Computed values

formula & space group & case & method & work function [eV] \\
\hline
Pd4InSb & Pnma & (011) surface & r2SCAN & 4.48 \\
intermetallic ScCoNiSn(110) & F$\bar{4}$3m & - & r2SCAN & 4.05 \\
intermetallic Ba$_3$Pt$_4$Bi$_4$(015) & Immm & - & r2SCAN & 3.77 \\
Sc4HfN4 & R-3m & (10-17) surface & LDA & 2.95 \\
yttrium aluminum hydride Y$_2$AlH$_2$ & I4/mmm & (101) slab & r2SCAN & 3.45 \\
Mg$_2$GeN$_2$(110) & P4$_2$/mbc & - & PBEsol & 4.15 \\
intermetallic Zr$_3$Ru$_4$In(0001) & R$\bar{3}$m & - & r2SCAN & 4.31 \\
uranium cobalt silicide UCo$_2$Si$_2$ & I4/mmm & (102) slab & r2SCAN & 3.80 \\